Simulation summary

Task: estimate the r2SCAN result for ordered Hf0.5Ti0.5NiP (No. 31).
Answer: volume per atom 13.0 Å³ per atom